Simulation summary

Q: What does PBEsol give for cubic Ag₃SbO₄ [#218]?
A: The computed electronic band gap is 0.00 eV.

Q: What does r²SCAN+SOC give for the (112̄0) surface of rhombohedral CaZrP₂ [#160] (t_film = 9.4 Å) (remark: doubtful: the gap is so narrow that the bands may be crossed or inverted)?
A: The computed electronic band gap is 0.08 eV.

Task: estimate the PBEsol+DMFT result for the (1 0 0) surface of tetragonal Fe₈Zn [#139] (t_film = 8.4 Å).
Answer: computed electronic band gap 0.00 eV

Q: What does HSE06 give for the (0 0 1) surface of monoclinic Mg₂Ir₃Zn₆ [#12] (t_film = 9.5 Å)?
A: The computed electronic band gap is 0.00 eV.

Task: estimate the HSE06+D3 result for SiSe2 [P-4m2].
Answer: computed electronic band gap 1.94 eV
Experimentally, SiSe2 (phase not stated) has a band gap of 2.4 eV.

Q: What does MS0 give for monoclinic ZrV₂Te₆ [#12]?
A: The computed electronic band gap is 0.00 eV.

Q: What does HSE06 give for the (112̄0) surface of rhombohedral Cd₄HgSTe₄ [#160] (t_film = 6.8 Å)?
A: The computed electronic band gap is 2.04 eV.

Task: estimate the HSE06 result for the (1 1 0) surface of monoclinic BaCa₄Te₅ [#12] (t_film = 8.6 Å).
Answer: computed electronic band gap 2.44 eV

Task: estimate the PBEsol result for cubic KNa₂GaH₆ [#225].
Answer: computed electronic band gap 0.98 eV

Q: What does r²SCAN+D3(BJ) give for a 2D sheet of rhombohedral HfTiSnS₆ [#146] (1-layer-thick film) (remark: doubtful)?
A: The computed electronic band gap is 0.84 eV.

Q: What does HSE03 give for the (10-11) surface of AlB2-type HfB2 [P6/mmm] (10.6 Å film)?
A: The computed electronic band gap is 0.00 eV.
In the lab, bulk HfB2 (P6/mmm) shows a band gap of 0 eV (a metal, no gap).

Task: estimate the PBEsol result for the (0 1 0) surface of MnP-type WP [#62] (t_film = 6.5 Å).
Answer: computed electronic band gap 0.00 eV
As measured, bulk WP (B31, Pnma) has a band gap of 0 eV (a metal, no gap).